1. Li3Hg [Fm-3m]: DFT-r2SCAN density of states within about 0.2 eV of the Fermi level 0.385 states/eV per atom, mean Fermi velocity 8.502 10⁵ m/s
2. Si$_{2}$Ta [Fm$\bar{3}$m, #225]: r²SCAN+rVV10 density of states within about 0.2 eV of the Fermi level 0.623 states/eV per atom, energy relative to the MoSi2 type structure 874.8 meV/atom
3. CdPb3Te4 [Pm-3m], +2.4% biaxial strain in the (001) plane: DFT-PBE (remark: doubtful: the k-mesh, or the interpolation on it, may be too coarse) density of states within about 0.2 eV of the Fermi level 0.102 states/eV per atom
4. TaCu [C2/m], -1.5% uniaxial strain along [100]: DFT-PBEsol density of states within about 0.2 eV of the Fermi level 0.749 states/eV per atom, energy relative to the unstrained cell 0.808 meV/atom, uniaxial stress, positive in tension -1.285 GPa
5. FeSe, 2D sheet: DFT-PBE (remark: doubtful) density of states within about 0.2 eV of the Fermi level 0.695 states/eV per atom
6. Ni2CuAl2 [I4/mmm]: DFT-r2SCAN density of states within about 0.2 eV of the Fermi level 0.398 states/eV per atom
7. GeNi$_{3}$PtSi$_{3}$ [Pm, #6], ε_[001] = +1.5%, uniaxial: DFT-PBE density of states within about 0.2 eV of the Fermi level 0.351 states/eV per atom, energy relative to the unstrained cell 1.333 meV/atom, uniaxial stress, positive in tension 1.907 GPa
8. Te$_{2}$Zr [P$\bar{3}$m1, #164], ε$_{biax}$ = +3% in the (0001) plane, all other strains zero: rev-vdW-DF2 density of states within about 0.2 eV of the Fermi level 0.290 states/eV per atom, mean Fermi velocity 4.375 10⁵ m/s